crystal  space group  method  bulk modulus B0 [GPa]
HfSnS3Se  Imm2  PET-OMAD-S (machine-learned potential)  39
CsKCdPb  Ama2, No. 40  DFT (PBEsol)  12
Ag3Zn4Al4  P-1, No. 2  PET-OMAD-S (machine-learned potential)  89
BaSr3SeTe3  Amm2, No. 38  PET-OMAD-S (machine-learned potential)  35